| compound | space group | case | theory | remark | theoretical E_gap [eV] | experimental value |
|---|---|---|---|---|---|---|
| wurtzite GaN | P63mc | +1% biaxial strain in the (0001) plane | HSE06@PBE | - | 3.08 | unstrained GaN (2H, P63mc): band gap 3.4 eV |
| Ga2Al2SiO8 | C2/m | - | r²SCAN+D3(BJ) | - | 4.51 | - |
| cubic strontium titanate | Pm-3m, No. 221 | on the lattice of SrMnO3 | hybrid DFT (HSE06) | - | 3.54 | unstrained SrTiO3 (perovskite, Pm-3m): band gap 3.25 eV (indirect) |
| tetragonal ordered Hf0.25Ti0.75O2 | I-42m, No. 121 | - | GW (G0W0 from PBEsol) | - | 4.13 | - |
| monoclinic CdSn5O6 | Pm, No. 6 | - | rSCAN | - | 0.00 | - |
| monoclinic ordered Si0.75Ge0.25O2 | C2, No. 5 | - | AM05 | - | 4.69 | - |
| trigonal ZrHfSiO6 | P3m1, No. 156 | on the lattice of HfZrTiO6 | r²SCAN+rVV10 | - | 2.89 | - |
| rhombohedral SnPbI6 | R3, No. 146 | +0.75% shear strain between [1-100] and [0001] | vdW-DF-cx | doubtful: the k-points may have missed a band edge, or a crossing of bands | 0.56 | - |
| MnTe | Cmc21 | +1.5% uniaxial strain along [010] | HSEsol | doubtful: the step to a band edge, which was taken from another method's bands, may not hold here | 2.86 | unstrained MnTe (NiAs type, P63/mmc): band gap 1.27 eV |
| trigonal ordered W0.5Mo0.5S1.5Se0.5 | P3m1, No. 156 | -0.75% biaxial strain in the (0001) plane | HSE06@PBE | - | 1.22 | - |
| BaSrHf2O6 | P4/mmm | -2% biaxial strain in the (100) plane | DFT (PBEsol) | - | 3.53 | - |
| monoclinic HfSnS2Se2 | P2/m, No. 10 | - | hybrid DFT (HSE06) | - | 0.27 | - |
| BiInNi2O6 | R3 | - | WC | - | 0.00 | - |
| W3GeSi5 | Fmm2 | -3% uniaxial strain along [001] | WC | - | 0.00 | - |
| monoclinic GeSi2O6 | C2, No. 5 | - | GW (G0W0 from PBE) | - | 7.83 | - |
| orthorhombic ordered Ga0.125Al0.875N | Pmm2, No. 25 | - | HSE06@PBE | - | 4.50 | - |